Computed values

* InGa3Tl4Se8 (P3m1), on the lattice of InGa3Al4Se8: HSE06+D3 mean distance to the nearest neighbour 2.555 Å, mean distance from the Tl site to its 4 nearest neighbours 2.636 Å
* nickel diselenide (C2/m, #12), +3.6% biaxial strain in (001), no Poisson relaxation: DFT-r2SCAN mean distance to the nearest neighbour 2.446 Å, shortest distance from Ni to its first shell of neighbours 2.428 Å, longest distance from Ni to its first shell of neighbours 2.594 Å
* potassium acid fluoride (P6₃/mmc, #194), constrained to the TlHF₂ lattice: DFT-HSE06 mean distance to the nearest neighbour 1.567 Å, mean distance from the K site to its 6 nearest neighbours 2.850 Å
* MnFe₁₄Si (Cmmm, #65), uniaxial strain ∥ [100]: +2.25%, transverse dimensions constant: DFT-PBEsol mean distance to the nearest neighbour 2.420 Å, shortest distance from Si to its first shell of neighbours 2.426 Å, longest distance from Si to its first shell of neighbours 2.431 Å
* PbSi₃C₂Ge₂ (P4̄m2, #115), constrained to the SnSi₃C₂Ge₂ lattice: DFT-r2SCAN mean distance to the nearest neighbour 2.170 Å, mean distance from the Pb site to its 8 nearest neighbours 3.156 Å
* FePt₂Pd (Pmmm, #47), constrained to the FePt₂Ni lattice: DFT-PBEsol mean distance to the nearest neighbour 2.614 Å, mean distance from the Pd site to its 12 nearest neighbours 2.664 Å
* TiNi₅ (Cmmm, #65), +1.5% biaxial strain in (001), no Poisson relaxation: DFT-r2SCAN mean distance to the nearest neighbour 2.498 Å, shortest distance from Ti to its first shell of neighbours 2.526 Å, longest distance from Ti to its first shell of neighbours 2.551 Å
* Ba₂CuInO₃S (P4/nmm, #129), under +4.5% shear between [110] and [001]: DFT-r2SCAN mean distance to the nearest neighbour 2.319 Å, shortest distance from O to its first shell of neighbours 2.106 Å, longest distance from O to its first shell of neighbours 2.126 Å
* Nb₉AsO₂₅ (P4/n, #85), uniaxial strain ∥ [110]: +3%, transverse dimensions constant: DFT-HSE06 mean distance to the nearest neighbour 1.823 Å, shortest distance from Nb to its first shell of neighbours 1.759 Å, longest distance from Nb to its first shell of neighbours 2.453 Å
* ordered LaZnAl₀.₇₅In₀.₂₅ (Pm, #6), uniaxial strain ∥ [100]: -2.25%, transverse dimensions constant: DFT-r2SCAN mean distance to the nearest neighbour 2.837 Å, shortest distance from In to its first shell of neighbours 2.730 Å, longest distance from In to its first shell of neighbours 3.466 Å
* CsY5S8 (C2/m), -3.6% biaxial strain in the (001) plane, other dimensions held: DFT-r2SCAN mean distance to the nearest neighbour 2.711 Å, shortest distance from Cs to its first shell of neighbours 3.603 Å, longest distance from Cs to its first shell of neighbours 4.048 Å
* Mg₇Ga (P6̄m2, #187), constrained to the Mg₇Sn lattice: DFT-r2SCAN mean distance to the nearest neighbour 3.127 Å, mean distance from the Ga site to its 12 nearest neighbours 3.162 Å